Computed values

Q: What does PBEsol give for Sr2CdO3 (Immm)?
A: The Hill shear modulus is 40.46 GPa, the Young's modulus E in the Hill approximation is 105.6 GPa, the Hill-averaged Poisson ratio is 0.305, the polycrystalline longitudinal sound velocity is 4.992 km/s, the S-wave velocity of the polycrystalline material is 2.643 km/s and the Debye temperature from elastic constants is 348.8 K.

Q: What does PBEsol give for a neutral platinum antisite on the nickel site (site 2 of 2) in PtNi2Ga (I-4m2) (supercell size: 32 atoms)?
A: The density of states N(E) averaged over approximately E_F ± 0.4 eV is 1.142 states/eV per atom.

Task: estimate the HSE06 result for the (110) facet of MnPd8 (I4/mmm) (film thickness 11.6 Å).
Answer: theoretical band-gap energy 0.00 eV

Q: What does r²SCAN+rVV10 give for Co substituting for Ni (site 2 of 3) in Y2Ni4ZnAs3 (C222) (1 in 12) (remark: doubtful)?
A: The cell spin magnetic moment is 2.157 μ_B.

Task: estimate the rVV10 result for a thin (100)-oriented layer of MgSnP (thickness ≈ 9 Å, indices referred to the ordered cell, Cd substituted for the outermost Mg) (remark: doubtful).
Answer: density of states N(E) averaged over approximately E_F ± 0.2 eV 0.302 states/eV per atom

Q: What does r2SCAN give for the (010) facet of CaTi2N3 (Immm) (film thickness 4.1 Å)?
A: The E_vac − E_F is 2.18 eV.

Q: What does HSE03 give for the (100) surface of Ag2AlBSe4 (I-4) (11.5 Å film)?
A: The theoretical band-gap energy is 1.28 eV.

Task: estimate the PBEsol result for the (010) facet of Zr2RhAu6 (C2/m) (film thickness 5.8 Å).
Answer: E_vac − E_F 4.65 eV

Q: What does LDA give for an isolated sheet of GaAlSeS (P-3m1) (1 monolayer)?
A: The cleavage energy E_cl is 0.15 J/m^2.

Task: estimate the r2SCAN result for a zirconium-for-titanium substitution in Ti2Mo (I4/mmm) (1/18 substitution).
Answer: unit-cell parameter a 3.225 Å, c 9.609 Å, mean dopant-site bond length (CN = 14) 3.030 Å and lattice volume change on a per-atom basis 1.351 %

Q: What does LDA give for ScGa2AlO6 (C2/c) (remark: doubtful: it includes the strain energy of another functional's geometry)?
A: The heat of formation is -2.84 eV/atom.

Task: estimate the HSE06 result for a vanadium-for-hafnium substitution in ScHfZr6 (Amm2) (1/4 substitution).
Answer: substitution energy 1.29 eV